Calculated properties

At the r2SCAN level, Cr<sub>2</sub>V<sub>3</sub>W<sub>7</sub> (No. 71) (+2.4% biaxial strain in the (100) plane) shows a longest Cr bond length in the first coordination shell of 2.704 Å and an out-of-plane strain ε<sub>⊥</sub> for the (100) orientation of -2.258 %. At the r2SCAN level, Zn5S3Se2 (R3m) shows an E<sub>f</sub> of -0.92 eV per atom.